Computed values

Mn substituting for Al at the Σ5 (210)[001] symmetric tilt grain boundary in CsCl-type NiAl, 1.36 solute atoms per nm² | PBEsol + Landauer transport (remark: the same calculation in r2SCAN missed its lab check on pure metals' clean boundaries; what a magnetic solute adds depends strongly on the functional; may not be converged) | added area-specific resistance vs. the undoped boundary 0.052 fΩ m² | area-normalized resistance 0.835 fΩ m² | average reflection probability R 46.1 % | Landauer conductance per unit cross-sectional area 0.5518 ×10¹⁵ S/m²
Sc-doped Σ5 (001) twist grain boundary of bcc Mo, substitutional at Mo site, 1.01 solute atoms/nm² | PBEsol + Landauer transport (remark: the same calculation in r2SCAN missed its lab check on pure metals' clean boundaries; may not be converged) | added area-specific resistance vs. the undoped boundary 0.020 fΩ m² | area-normalized resistance 1.09 fΩ m² | average reflection probability R 58.1 % | Landauer conductance per unit cross-sectional area 0.5330 ×10¹⁵ S/m²